Formula  Space group  Case  Method  Remark  Core-level P 2p binding-energy shift (relative to the perfect crystal) [eV]
zinc-blende GaP  F-43m  vacancy of Ga next to interstitial H, charge -2, atom: P with 3 Ga at 2.31 to 2.32 Å, 2.2 Å from the defect  PBEsol ΔSCF on r2SCAN geometries  such values missed their lab check, which had only other elements; one k-point can split like atoms by about 0.3 eV  -1.27